{"compound": "TaAlO4", "space_group": "P2/c", "method": "DFT (r2SCAN)", "formation enthalpy [eV/atom]": -3.21}
{"compound": "BeAg2SiSe4", "space_group": "I-4", "method": "hybrid DFT (HSE06)", "formation enthalpy [eV/atom]": -0.51}
{"compound": "Ga3Co6Fe", "space_group": "P2_1/m", "method": "DFT (r2SCAN)", "formation enthalpy [eV/atom]": -0.15}
{"compound": "Sr16MgZn7P16", "space_group": "P1", "method": "HSEsol", "formation enthalpy [eV/atom]": -1.07}
{"compound": "La4Sn2O", "space_group": "I4/mmm", "method": "r2SCAN+rVV10", "formation enthalpy [eV/atom]": -1.51}
{"compound": "CdHg2Te2S", "space_group": "Cmc2_1", "method": "SCAN", "formation enthalpy [eV/atom]": -0.30}
{"compound": "AlAu2Sc", "space_group": "Fm-3m", "method": "DFT (r2SCAN)", "formation enthalpy [eV/atom]": -0.73}
{"compound": "FeBi2O6", "space_group": "P4_2/mnm", "method": "r2SCAN+rVV10", "formation enthalpy [eV/atom]": -1.19}
{"compound": "BiSbTeSe2", "space_group": "R3m", "method": "HSE06+D3", "formation enthalpy [eV/atom]": -0.31}
{"compound": "ordered Bi2Te2.5S0.5", "space_group": "Cm", "method": "r2SCAN+D4", "formation enthalpy [eV/atom]": -0.28}
{"compound": "GaZn2Pt", "space_group": "P6_3/mmc", "method": "DFT (r2SCAN)", "formation enthalpy [eV/atom]": -0.47}
{"compound": "MgCs3F5", "space_group": "P4/mmm", "method": "DFT (r2SCAN)", "formation enthalpy [eV/atom]": -3.23}